DFT results

| Formula | Symmetry | Case | Theory | Remark | Transverse orbital magnetoresistance Δρ/ρ at Bλ = 100 T nm (averaged over three axes) [%] | Transverse orbital magnetoresistance Δρ/ρ at Bλ = 1000 T nm (averaged over three axes) [%] | Orbital Δρ/ρ (B ∥ I, three-axis average, Bℓ = 100 T nm) [%] | Orbital Δρ/ρ (B ∥ I, three-axis average, Bℓ = 1000 T nm) [%] |
|---|---|---|---|---|---|---|---|---|
| cubic Li$_{3}$Pd | Fm-3m, cubic | DFT-r2SCAN optimised crystal structure | LAK + Boltzmann transport with a constant mean free path | not checked against measurements | 1.4 | 23 | 0.32 | 4.6 |
| orthorhombic IrCuAl$_{2}$ | Cmme, orthorhombic | at the r2SCAN equilibrium geometry, lattice constants ordered a < c < b | r²SCAN + Boltzmann transport with a constant mean free path | not checked against measurements | 0.90 | 44 | 0.38 | 9.0 |